Calculated properties

| Formula | Symmetry | System | Functional | Remark | Result |
|---|---|---|---|---|---|
| hexagonal zirconium lead phosphide Zr5Pb3P | P6_3/mcm | point defect v(Zr)^{×} (8-fold site), 36-atom supercell, elemental reference states | r2SCAN | - | E_f 1.96 eV |
| monoclinic intermetallic Hf6FeNi | C2/m | point defect v(Fe)^{×}, supercell of 32 atoms | r2SCAN | - | electronic DOS in a window of about ±0.4 eV centered on the Fermi energy 1.038 states/eV per atom |
| K2PbSeTe | P21/m | (010) surface, 6.8 Å film | TASK | - | calculated smallest direct gap 3.034 eV |
| orthorhombic CaZr2TeO8 | Cmmm | - | DD-RSH-CAM | - | calculated largest Eg near the Fermi energy 5.541 eV; calculated electronic gap between occupied and empty levels 5.541 eV |
| monoclinic barium silver iodide BaAgI3 | C2/m | - | HSE06 | - | calculated electronic band gap 3.72 eV |
| Ni2Al2Se5 | P-3m1 | sheet, 2 layers | r2SCAN | not the ground state; doubtful | electronic DOS in a window of about ±0.2 eV centered on the Fermi energy 0.384 states/eV per atom |
| tetragonal hafnium nickel silicide HfNi2Si2 | I4/mmm | point defect Cd(Ni), substituted fraction x = 1/10 | MACE-MPA-0 (machine-learned potential) | - | energy of substitution 2.79 eV |
| NaO | P63/mmc | neutral He interstitial, 32-atom cell | DD-r²SCANH | - | calculated largest Eg near the Fermi energy 6.571 eV; calculated electronic gap between occupied and empty levels 6.571 eV |
| orthorhombic PbClBr | Pnma | point defect In(Pb), substituted fraction x = 1/8 | EV93 | doubtful | calculated largest Eg near the Fermi energy 1.589 eV |
| cubic diyttrium carbide | Fd-3m | (001) surface plane, film thickness 7.7 Å | HSE06 | doubtful: it includes the strain energy of another functional's geometry | surface energy γ 0.90 J/m² |
| Fe6GaGe | P-6m2 | neutral Ge-on-Fe antisite (site 2 of 2), 24-atom cell, from the pure elements | r2SCAN | - | E_f 1.01 eV |
| monoclinic Y4SiPTe2 | P2/m | point defect v(Y)^{×} (next to 2 P, 1 Si and 3 Te), supercell of 32 atoms | HSE06 | - | electronic DOS in a window of about ±0.4 eV centered on the Fermi energy 0.132 states/eV per atom |
| monoclinic CdSbI | P2_1/m | two-dimensional structure, 2-layer | TASK | - | CBM depth below vacuum 4.55 eV |
| orthorhombic intermetallic Co10NiPtAl4 | Imm2 | - | PBEsol | - | net magnetic moment μ 0.80 μ_B/atom |
| tetragonal intermetallic Nb5Ir4Rh | P4/mmm | (101) surface plane, film thickness 11.2 Å | r2SCAN | - | work function 4.15 eV |
| tetragonal palladium nickel silicide PdNi2Si3 | P4mm | point defect Sb(Si) (site 1 of 6), substituted fraction x = 1/24 | HSEsol | - | electronic DOS in a window of about ±0.4 eV centered on the Fermi energy 0.266 states/eV per atom |